Simulation summary

the ClN47W24(100) surface [P1] was studied in r2SCAN meta-GGA (remark: perhaps lowered by a distortion), where its surface energy equals 1.28 J m-2.

The (02-21) surface of ScHfVAl3 [R3m] was studied in r2SCAN meta-GGA, where its surface energy equals 1.82 J m-2.

Within r2SCAN meta-GGA, the Ge7O16Zr(10-3) surface [C2] (remark: perhaps lowered by a distortion) is found to have a surface energy of 1.12 J m-2.

the H4PtRb2(201) surface [P42/mnm] was studied in r2SCAN meta-GGA, where its surface energy equals 0.19 J m-2.

the rocksalt SY(001) surface [Fm-3m] was studied in r2SCAN meta-GGA, where its surface energy equals 0.65 J m-2.

the NiTh(101) surface [Cmcm] was studied in r2SCAN meta-GGA, where its surface energy equals 1.14 J m-2.

the Co2CuInSn2Ta2Ti(130) surface [Imm2] (ISPIN = 1) was studied in r2SCAN meta-GGA, where its surface energy equals 2.12 J m-2.

The (301) surface of GaAs [P42/mnm] was studied in r2SCAN meta-GGA, where its surface energy equals 0.57 J m-2. When GaAs (F-43m) is measured, the surface energy is 0.87 J/m² ((110) face, fracture energy, fracture experiments).

the B2SiTaTi2(010) surface [Cmcm] was studied in r2SCAN meta-GGA, where its surface energy equals 2.74 J m-2.

Within r2SCAN meta-GGA, the Li5P3Ti(101) surface [Imm2] (remark: may be polar) is found to have a surface energy of 0.71 J m-2.

Within r²SCAN+rVV10, the Be2CaTe2(10-17) surface [R-3m] is found to have a surface energy of 0.55 J m-2.

Within r2SCAN meta-GGA, the (120) surface of InAl4N5 [I-4] is found to have a surface energy of 2.26 J m-2.

Within r2SCAN meta-GGA, the Al7Co2Ga3Zr2(001) surface [Pma2] (ISPIN = 1) is found to have a surface energy of 1.38 J m-2.

Within r²SCAN+rVV10, the BaO4Sr3(310) surface [Pm-3m] is found to have a surface energy of 0.85 J m-2.

the CdTe2Zn(110) surface [I-42d] was studied in r2SCAN meta-GGA, where its surface energy equals 0.29 J m-2.

Within r2SCAN meta-GGA, the CoGaMn2(011) surface [Imm2] is found to have a surface energy of 1.97 J m-2.